DFT results

Compound  Space group  Case  Functional  Remark  Result
monoclinic Zr₃MoRu₂Si₃  Cm, no. 8  -  WC  -  density of states within about 0.4 eV of the Fermi level 0.392 states/eV per atom
Au5ZnSb  P4/mmm  -  OFR2  -  density of states within about 0.4 eV of the Fermi level 0.392 states/eV per atom
tetragonal TaNbCu₃Al₃  P4mm, no. 99  Li_Cu defect (next to 2 Al, 6 Cu, 2 Nb and 2 Ta), 1 of 12 replaced  PBEsol  -  density of states within about 0.4 eV of the Fermi level 0.566 states/eV per atom
rock-salt zirconium nitride  Fm3̄m, no. 225  -  HISS  -  density of states within about 0.4 eV of the Fermi level 0.268 states/eV per atom
Au5Ag5Sn2  C2/m  -  r2SCAN  -  density of states within about 0.4 eV of the Fermi level 0.270 states/eV per atom
2H-TaSe2  P63/mmc  Sb substituting for Se, 2.78% Sb  LDA  doubtful: the cells may differ in a second way, such as a distortion that only some of them made, so their differences needn't come from the stated change  density of states within about 0.4 eV of the Fermi level 0.633 states/eV per atom
hexagonal LaGaAl  P6₃/mmc, no. 194  Si_Al defect, 1 of 8 replaced  BEEF-vdW  -  density of states within about 0.4 eV of the Fermi level 0.597 states/eV per atom
Pt3NiCuAl3  R3  Pd substituting for Ni, 1 in 4  optB86b-vdW  -  density of states within about 0.4 eV of the Fermi level 0.410 states/eV per atom
tetragonal TiV₄Mo₃  P4/mmm, no. 123  -  LDA  -  density of states within about 0.4 eV of the Fermi level 1.266 states/eV per atom
tetragonal Ru₂Rh₃CoAl₆  I4/mmm, no. 139  -  LDA  doubtful  density of states within about 0.4 eV of the Fermi level 0.308 states/eV per atom
trigonal TaSn₂S₂Se₄  P3m1, no. 156  Vac_Se⁰ defect (site 2 of 4), periodic cell with 36 atoms  HSE06+D3(BJ)  -  density of states within about 0.4 eV of the Fermi level 0.198 states/eV per atom
cubic ordered Pt₃Al₀.₅In₀.₅  Fm3̄m, no. 225  -  SCAN+rVV10  -  density of states within about 0.4 eV of the Fermi level 0.516 states/eV per atom
tetragonal VRh₆Ga  P4/mmm, no. 123  Ru_Rh defect (next to 8 Rh and 4 V), 1 of 24 replaced  r2SCAN  -  density of states within about 0.4 eV of the Fermi level 0.851 states/eV per atom
filled skutterudite LaRu₄As₁₂  -  Sn_As defect, 1 of 24 replaced  r2SCAN  -  density of states within about 0.4 eV of the Fermi level 0.413 states/eV per atom
Hf5Co2Au  I4/mcm  Cu substituting for Au, 1 in 4  vdW-DF-cx  -  density of states within about 0.4 eV of the Fermi level 0.979 states/eV per atom
orthorhombic La₄Te₇  Cmm2, no. 35  Br_Te defect (5-fold site), 1 of 21 replaced  r2SCAN  -  density of states within about 0.4 eV of the Fermi level 0.171 states/eV per atom
Y6GeP2Se3  P-1  -  PBEsol  doubtful: it relaxed to a cell whose proportions differ from the given one's by over 8%  density of states within about 0.4 eV of the Fermi level 0.283 states/eV per atom
Te6As7P  Pm  -  rev-vdW-DF2  -  density of states within about 0.4 eV of the Fermi level 0.223 states/eV per atom; energy of mixing from Te3As4 and Te3P4 in the R-3m structure -0.678 meV/atom
MgTaN2  I41/amd  O substituting for N, 1 in 16  MS-B86bl  -  density of states within about 0.4 eV of the Fermi level 0.175 states/eV per atom
orthorhombic ordered ZnS₀.₆Se₀.₄  Immm, no. 71  -  MS-B86bl  -  density of states within about 0.4 eV of the Fermi level 0.214 states/eV per atom
tetragonal Ta₂Pt  I4/mcm, no. 140  -  v2-sregTM  -  density of states within about 0.4 eV of the Fermi level 0.744 states/eV per atom
tetragonal MgNi₃  P4̄m2, no. 115  -  PBEsol  -  density of states within about 0.4 eV of the Fermi level 1.165 states/eV per atom
tetragonal Mn₂Au₃Al  P4mm, no. 99  Pt_Au defect (next to 4 Al, 1 Au and 5 Mn), 1 of 12 replaced  PBEsol  -  density of states within about 0.4 eV of the Fermi level 0.535 states/eV per atom; spin polarisation near the Fermi level -40.18 %; net spin moment of the cell 32.06 μB; largest spin moment on one atom 3.930 μB
monoclinic TaZrS₄  P2/m, no. 10  P_S defect (next to 2 Ta and 1 Zr), 1 of 16 replaced  HSE06+D3(BJ)  doubtful: the average over energy may be far from the value at the Fermi level itself, and can even change the other way  density of states within about 0.4 eV of the Fermi level 0.281 states/eV per atom